First-principles data

crystal & symmetry & case & theory & remark & result \\
\hline
zincblende zinc selenide & F-43m, no. 216 & Se monovacancy (V_Se), net magnetization 0 μB (q = +2), 1 μB (q = +1) & HISS & one charge is never the lowest (negative U); this method missed its lab check & (1+/2+) CTL above the VBM 2.22 eV; (1+/2+) CTL below the CBM 0.64 eV \\
MgZn3Se4 & P-43m & Re on Zn's site, an ordered alloy & DD-RSH-CAM & spin-orbit coupling matters here, and is left out; less sure for a partly filled d or f shell; a charge may not be stable & (2+/3+) CTL above the VBM 0.29 eV; (2+/3+) CTL below the CBM 3.08 eV \\